At the rev-vdW-DF2 level, atomic Mo adsorbed on Si-terminated tetragonal MoSi2(112) precovered with 7.3 Si per nm² (1.24 nm² cell) (remark: the search may have missed a lower arrangement of the layer) shows a shortest bond from adsorbate Mo to surface Si of 2.48 Å and a shortest bond from adsorbate Mo to surface Mo of 3.18 Å.